{"formula": "a 4-atom Fe cluster on bare monoclinic HfO2(-111)", "case": "lowest form found, unreacted with the surface", "xc": "r²SCAN+rVV10", "remark": "this method missed its lab check; rests on an intact structure that is metastable against reacting with the surface", "binding energy per atom against isolated adatoms (positive if bound) [eV]": 0.96, "energy to detach one atom as an isolated adatom [eV]": 1.40}